AM05 run on tetragonal titanium niobium silicide Ti₂NbSi₂ [P4/mbm] finished: formation energy from the elements = -0.85 eV/atom
r2SCAN+D4+SOC run on tetragonal Zn₄STe₃ [I4̄2m] finished: formation energy from the elements = -0.64 eV/atom
WC run on tetragonal Pt-Zn-Ga compound PtZn₂Ga [P4/mmm] finished: formation energy from the elements = -0.34 eV/atom
vdW-DF3-opt2 run on hexagonal lanthanum indium copper silicide La₂InCuSi₂ [P6̄m2] finished: formation energy from the elements = -0.54 eV/atom
AM05 run on tetragonal HgInAt₄ [I4̄] (remark: doubtful: it includes the strain energy of another functional's geometry) finished: formation energy from the elements = -0.43 eV/atom
vdW-DF-C09 run on tetragonal ZrTiClF₅ [I4mm] (remark: not the ground state; doubtful: it includes the strain energy of another functional's geometry) finished: formation energy from the elements = -3.21 eV/atom
PET-OMAD-S (machine-learned potential) run on tetragonal Ba-Ca-Zn-Ag compound Ba₂Ca₆Zn₃Ag [I4mm] finished: formation energy from the elements = -0.13 eV/atom
DFT-HSE06 run on monoclinic ZrTiN₂O [C2/m] finished: formation energy from the elements = -2.15 eV/atom
LAK run on rhombohedral InGa₄As₃Sb₂ [R3m] (remark: doubtful: it includes the strain energy of another functional's geometry) finished: formation energy from the elements = -0.35 eV/atom
DFT (LDA) run on Rb2Li2PtO4 [C2/m] (remark: doubtful: it includes the strain energy of another functional's geometry) finished: formation energy from the elements = -1.56 eV/atom
DFT-HSE06 run on cubic Nb-Ru compound Nb₃Ru [Fm3̄m] (remark: doubtful: it includes the strain energy of another functional's geometry) finished: formation energy from the elements = -0.29 eV/atom
r2SCAN+rVV10 run on rhombohedral lead scandium tin oxide PbSc₂SnO₆ [R3] finished: formation energy from the elements = -2.72 eV/atom